neutral Ti atom interacting with a neutral Hg atom in vacuum, lowest electronic state found, relative to the separated-atom limit | scalar-relativistic LDA (remark: not checked against measurements) | E_int at R = 0.7 Å: 732.9 eV | E_int at R = 0.8 Å: 431.5 eV | E_int at R = 0.9 Å: 264.3 eV | E_int at R = 1 Å: 166.9 eV | E_int at R = 1.1 Å: 107.4 eV | E_int at R = 1.2 Å: 70.16 eV
bare Mo(110), reaction [C4H9S]* + GaCl3 → Cl* + [C4H9S]GaCl2* at a full inhibitor layer of butanethiol (bound by BuSH → C4H9S* + ½ H2; 5.9 per nm²), 1.54 nm² cell, gas at 10 Pa | transition-state theory on optB88-vdW//r2SCAN+rVV10 (remark: not checked against measurements; from a constrained structure, not a true saddle; the top may be a constrained point on the way into the layer; with estimated vibrations) | activation energy for reaction out of the adsorbed state from the Arrhenius equation at 250 °C: 1.83 eV | base-10 logarithm of the unimolecular rate constant from the adsorbed state in s⁻¹ at 250 °C: -5.6 | lg(k_rev/s⁻¹), T = 250 °C: -7.4 | decadic logarithm of the reaction probability per incident molecule at 250 °C: -18.1
otherwise bare In2O3(111) slab in the bixbyite structure carrying 5.1 adsorbed HF per nm², cell area 1.78 nm² | HSE06//r2SCAN+rVV10 (remark: a rebuilt layer, which a real surface needn't reach) | vacuum-level shift ΔE_vac from the unmodified surface, with the slab-interior potential as reference: 0.16 eV
B-tantalum(V) oxide [C2/c], phosphorus interstitial (P_i), Δμi = 0 for all elements, relative to the elemental phases | rev-vdW-DF2 with HSE06 band edges (remark: a lower state may be missing; an unsure finite-size correction; not checked against measurements) | midgap formation energy: -1.69 eV | most stable charge state with the Fermi level at midgap: 5 e
α-aluminum trifluoride [R-3c], titanium-on-aluminum substitution (Ti_Al) | HSE06 (remark: this charge state isn't settled) | shortest Ti–F bond length, q = +1: 1.85 Å | magnitude of the Ti displacement from its lattice site for defect charge +1: 0.00 Å | shortest Ti–F bond length, q = 0: 1.92 Å | magnitude of the Ti displacement from its lattice site for defect charge 0: 0.00 Å | shortest Ti–F bond length, q = -1: 2.04 Å | magnitude of the Ti displacement from its lattice site for defect charge -1: 0.00 Å
wurtzite ZnS with Ca on 16.7% of the cation sites, stress-free, one quasi-random Zn40Ca8S48 cell | r2SCAN+rVV10 (remark: not checked against measurements) | ε11^S (static, ⊥ c): 8.38 | κ33 (static, fixed strain): 9.58 | εxx^∞ (x ⊥ c): 5.15 | extraordinary component of the high-frequency dielectric tensor, E ∥ c: 5.23
Pd adatom on bare TiN(100), no chemical reaction with the support | r2SCAN+rVV10 (remark: this method missed its lab check; the program warned about an electronic state) | Eb = E_slab + E_atom − E_slab+atom: 2.83 eV
cation–anion codoped Pca2₁ ZrO2 (Sc on 3.12% of cation sites, F on 1.56% of anion sites), no applied stress, one quasirandom Zr31ScO63F supercell, single-domain homogeneous reversal by way of the T phase (P4_2/nmc) | r2SCAN+rVV10 | average volume per cation in the transition-state structure: 33.94 Å3 | calculated band gap (at the transition state): 4.67 eV
AlN(0001), with NH2 on three in four of the top Al atoms and NH3 on the rest, reaction N-H* + Ru(cymene)(chd) → N-Ru(cymene)(chd·H)* (Ru(cymene)(chd) = (1,3-cyclohexadiene)(p-cymene)ruthenium), 1.00 nm² cell | HSE06-D3(BJ)//r2SCAN+rVV10 (remark: r2SCAN+rVV10 missed its lab check on barriers; a higher saddle may lie on the way; a lower path may exist; crowded by its periodic images; the polar slab has an unscreened field) | activation barrier from the adsorbed state: 2.36 eV | ETS relative to the separated reactants: 1.42 eV
zinc-blende gallium(III) arsenide [F-43m], palladium-on-gallium substitution (Pd_Ga) | HSE06 (remark: a charge may not be stable; a lower state may be missing) | ZPL energy for electron capture by the 0 charge state: 0.76 eV | reorganisation energy λ for electron capture by a centre of charge 0: 0.20 eV | ⟨ħω⟩ (e⁻ capture, initial q = 0): 20 meV | lower bound on the Huang–Rhys factor S for electron capture in charge state 0: 9.6 | classical electron capture barrier for charge state 0: 0.41 eV | luminescence band maximum for radiative capture of an electron by the defect with charge 0: 0.56 eV
fcc Cu(111) / fcc Ir(111) interface, layer sequence from the bottom, lattice-matched with 13:12 surface cells, maximum strain of 1.7%, close-packed rows rotated 16° from the crystal below, about 25% of atoms randomly exchanged between the two boundary planes, most stable of 3 small samples | r2SCAN (remark: the mixing is imposed, and needn't be stable) | Q_Bader/A of the lower Cu: 3.7 e/nm² | Q_Bader/A of the upper Ir: -3.7 e/nm²
the reaction Al(CH2CHCH2)I2* → Al(CH2CHCH2)I* + I* on Al/Rh-terminated RhAl(110) | optB88-vdW//rev-vdW-DF2 (remark: the same calculation in rev-vdW-DF2 missed its lab check) | transition-state energy relative to the adsorbed reactant: 0.02 eV | transition-state energy referenced to the vapor-phase reactant: -3.40 eV
CCHC* → CHC* + C* on Ni(111) | rev-vdW-DF2 (remark: not checked against measurements) | ΔE_rxn (species adsorbed separately): 0.23 eV
a-Al2O3 with an OH site density of 7.2 sites/nm², reaction Si(nPr)Cl3 → Si(nPr)Cl2* + Cl* (Si(nPr)Cl3 = trichloro(propyl)silane), 1.11 nm² supercell, gas pressure 10 Pa | transition-state theory on HSE06-D3(BJ)//r2SCAN+rVV10 (remark: r2SCAN+rVV10 missed its lab check on sticking probabilities; includes a surface proton's move; one patch of a glass that a learned potential made; the product can fall back, so it assumes a further step that takes 1 s; the slab has a lower form; with estimated vibrations) | log₁₀ of the net reaction rate per surface site (s⁻¹) at 150 °C, side reactions ignored: -8.5 | log₁₀ of the net reaction rate per surface site (s⁻¹) at 250 °C, side reactions ignored: -9.8 | log₁₀ of the net reaction rate per surface site (s⁻¹) at 350 °C, side reactions ignored: -10.6 | log₁₀ of the net reaction rate per surface site (s⁻¹) at 450 °C, side reactions ignored: -11.3
the gas-phase ion-pair formation e⁻ + CFBr → CBr⁺ + F⁻ + e⁻ | r2SCAN-D4//ωB97X-D3(BJ) (remark: not checked against measurements) | thermodynamic threshold energy at 0 K: 10.64 eV
SiHI* → SiI* + H* on Si-terminated TiSi(210) (b < c < a) | rev-vdW-DF2 (remark: not checked against measurements) | ΔE_rxn (species adsorbed separately): 0.26 eV
solid Al(C3H9As)Cl3 (C3H9As has SMILES C[As](C)C), molecular crystal, sp. gr. P21/m, Z(primitive) = 2, assumed isotypic with the Ga analogue | rev-vdW-DF2 (remark: this method missed its lab check on differences between like compounds; melting and decomposition are ignored; this method overstates metal-organics' vapor pressures, on average over tenfold; this functional's sublimation energies depend on the pseudopotentials) | decadic logarithm of the saturation pressure p_sat in Pa at 25 °C: -1.8 | decadic logarithm of the saturation pressure p_sat in Pa at 50 °C: -0.4 | decadic logarithm of the saturation pressure p_sat in Pa at 100 °C: 1.8 | decadic logarithm of the saturation pressure p_sat in Pa at 150 °C: 3.4 | sublimation temperature at 1 Torr vapor pressure: 383 K
CCHCHC + O → CCHCC + OH reaction with all species adsorbed on Co(0001) | optB88-vdW//rev-vdW-DF2 (remark: not checked against measurements) | ΔE_rxn (species adsorbed separately): 0.74 eV
an isolated pair of neutral Na and Si atoms, lowest electronic state found, head-on collision, by centre-of-mass energy | scalar-relativistic LDA (remark: not checked against measurements) | closest-approach distance at 1 eV: 1.851 Å | closest-approach distance at 3 eV: 1.682 Å | closest-approach distance at 10 eV: 1.365 Å | closest-approach distance at 30 eV: 1.051 Å | closest-approach distance at 100 eV: 0.785 Å | closest-approach distance at 300 eV: 0.578 Å
NaCl-type GaN with 12.5% Zn and 12.5% Ti substitution on the cation sublattice, 0 GPa, Ga36Zn6Ti6N48 quasirandom supercell, single configuration | r2SCAN+rVV10 (remark: not checked against measurements) | unit-cell dimension a: 4.232 Å
amorphous In-Ga-Zn oxide (In:Ga:Zn = 5:1:3), O atom (bonded to 1 In and 3 Zn; 3.41 Å from the defect) at an O vacancy holding two H (charge 0; as two H on metals; the missing O was bonded to 3 In and 1 Zn; nearest metals In at 2.0 Å, In at 2.5 Å, Zn at 2.5 Å, In at 2.7 Å and In at 2.8 Å) | LAK on r2SCAN geometries (remark: such values missed their lab check; a learned potential made the glass; includes a lasting rearrangement of the glass) | ¹⁷O quadrupolar coupling constant C_Q: 2.82 MHz
anatase TiO2 [I41/amd], W on Ti's site | HSE06 | shortest W–O bond length, q = +2: 1.88 Å | magnitude of the W displacement from its lattice site for defect charge +2: 0.00 Å | shortest W–O bond length, q = +1: 1.93 Å | magnitude of the W displacement from its lattice site for defect charge +1: 0.01 Å
gas-phase dissociation WOCl4(NCMe) → WCl4(NCMe) + O, NCMe: acetonitrile | ωB97M-V//ωB97X-D3(BJ) (remark: not checked against measurements) | bond dissociation energy at 0 K: 5.51 eV
Y-doped wurtzite AlN with Y on 16.7% of cation sites, (0001) thin film, in-plane biaxial strain +1%, one Al40Y8N48 quasirandom supercell, homogeneous ferroelectric switching along the path through the planar h-BN-like configuration | LDA | half of the polarisation reversal 2P_s along the c-axis: 115.0 μC/cm²